Within optB86b-vdW on r²SCAN geometries, Sn impurity in dipalladium silicide (space group P-62m) (chemical potentials bounded by the elemental phases or spontaneous vacancy formation, competing compounds not considered) (remark: the same calculation in r2SCAN missed its lab check; this route is in doubt) is found to have an equilibrium activation energy for diffusion by the Pd vacancy mechanism, relative to its most stable site (Pd-rich limit) of 5.66 eV and an equilibrium E_a for Pd-vacancy-assisted diffusion from the ground-state site, Si-rich of 1.62 eV.